Simulation summary

crystal	symmetry	case	method	remark	result
tetragonal C1 Ge1 Mo2 Si1 Sr1	P4mm, #99	-	MACE-MPA-0 (machine-learned potential)	-	highest zone-centre vibration of the computed cell 569.0 cm⁻¹; energy of mixing from SrMo2Si2C and SrMo2Ge2C in the P4/mmm structure -2.057 meV/atom
TaNb3	P4/nmm	-	DFT-r2SCAN	-	density of states within about 0.2 eV of the Fermi level 1.390 states/eV per atom
tetragonal Pd3 Rh2	I4/mmm, #139	lattice parameters set to Rh2Ni3 values	DFT-PBEsol	without LO-TO splitting	top optical phonon 346 cm⁻¹
rhombohedral B1 La1 N2	R-3m, #166	biaxially strained by -1.5% in the (10-10) plane	DFT-r2SCAN	-	energy relative to the unstrained cell 4.934 meV/atom; mean in-plane stress, positive in tension -3.025 GPa
hexagonal Al1 W2	P6_3/mmc, #194	-	vdW-DF-cx	-	volume 15.2 Å³ per atom
MgHg3S2Te2	Pm	-	DFT-PBEsol	-	lowest optical phonon at the zone centre (negative if imaginary) 14.77 cm⁻¹
tetragonal Br4 I2 K2 Te1	I4/m, #87	biaxially strained by -1.5% in the (001) plane	DFT-r2SCAN	-	static permittivity 9.1
trigonal In1 O6 Sc3	P-3m1, #164	-	DFT-r2SCAN	-	energy of formation -3.26 eV per atom